First-principles data

[r2SCAN+rVV10] In2AsP (P-4m2), (112) surface plane, In2AsP termination above In2AsP: calculated E_gap at the surface = 0.57 eV
[r2SCAN meta-GGA] HfVGe (P4/nmm), neutral vacancy on the vanadium sublattice, V-rich growth conditions: E_f = 2.34 eV
[r2SCAN with HSE06 band edges] CuZn3InS5 (P1), Al-for-Zn substitution, 1a site (0.0, 0.2, 0.4), most favorable growth conditions for the defect: defect formation energy at mid-gap = 0.09 eV
[r2SCAN with HSE06 band edges] BaGa(BO3)F2 (P6_3/m), vacancy on the B sublattice (remark: further charges may be stable): charge-state transition level (+/2+) referenced to the VBM = 1.76 eV, charge-state transition level (+/2+) under the CBM = 5.45 eV, charge-state transition level (−/+) referenced to the VBM = 2.96 eV, charge-state transition level (−/+) under the CBM = 4.25 eV, charge-state transition level (3−/−) referenced to the VBM = 4.12 eV, charge-state transition level (3−/−) under the CBM = 3.09 eV
[HSE06 hybrid DFT] Ti3Pt4Bi2Sb2 (I-42m), (101) surface plane, Bi termination above Pt, from the bulk band edges: ionization energy = 4.56 eV
[r2SCAN+rVV10] Cu(IO3)2·2H2O (P2_1/c): magnetic moment = 0.00 μB/atom
[HSE06 hybrid DFT] HgCN2 (P21/c), (001) surface, ending in N over N and C, from the bulk band edges: CBM depth below vacuum = 2.48 eV
[r2SCAN with HSE06 band edges] monoclinic aluminum orthoniobate, N-for-O substitution, 4i site at (0.36, 0, 0.3): unpaired-electron count n_unp at a net charge of +1 = 2, unpaired-electron count n_unp at a net charge of 0 = 1, unpaired-electron count n_unp at a net charge of -1 = 0.00
[r2SCAN meta-GGA] SrAgSeF (P4/nmm), (102) surface plane, AgF termination above Se: energy of filled surface states above the top of the valence band = 0.48 eV, isotropic surface stress f (tensile positive) = 0.5 N/m
[HSE06 hybrid DFT] 4H-SiC (P63mc), vacancy of C next to a vacancy of Si: charge-state transition level (0/+) referenced to the VBM = 1.03 eV, charge-state transition level (0/+) under the CBM = 2.11 eV, charge-state transition level (−/0) referenced to the VBM = 1.98 eV, charge-state transition level (−/0) under the CBM = 1.16 eV, charge-state transition level (2−/−) referenced to the VBM = 2.33 eV, charge-state transition level (2−/−) under the CBM = 0.81 eV
[r2SCAN meta-GGA] ErCo2B2 (I4/mmm), (101) surface, ending in B over Co: isotropic surface stress f (tensile positive) = 1.2 N/m
[r2SCAN meta-GGA] CuSbSe (Pnma), (001) surface, ending in SbSe over Cu: surface energy = 0.47 J m-2
[r2SCAN+rVV10] rhombohedral elemental antimony (R-3m), isolated Ti solute atom (remark: it replaces Sb): dissolution energy from the elemental solute = 0.68 eV, ΔH_sol at saturation = 2.03 eV, misfit volume ΔV = -16.3 Å³ per solute atom, μ_solute = 1.2 Bohr magnetons
[r2SCAN meta-GGA] rutile GeO2 (P42/mnm), F on O's site next to N on O's site (remark: F_O–N_O(+6) may not be converged; F_O–N_O(+4) may not be converged; the host may rearrange around F_O–N_O(+6)): charge-state transition level (4+/6+) referenced to the VBM = -0.91 eV
[r2SCAN meta-GGA] alpha-caesium pentaborate, (011) surface plane, B termination above O: calculated E_gap at the surface = 6.16 eV
[HSE06 hybrid DFT] beta-Zn2P2O7 (C2/m), Cu on Zn's site: charge-state transition level (−/0) referenced to the VBM = 3.89 eV, charge-state transition level (−/0) under the CBM = 2.04 eV